First-principles data

| Formula | Space group | Case | Functional | Result |
|---|---|---|---|---|
| hexagonal YPtSb (yttrium platinum antimonide) | P63mc | without spin polarization | GGA-PBE | calculated density 9.42 g/cm³; E_coh 5.31 eV per atom; D(E_F) 0.01 per eV per atom |
| CaBe2N2 | I4/mcm | - | HSE06 | calculated band gap E_g 3.71 eV |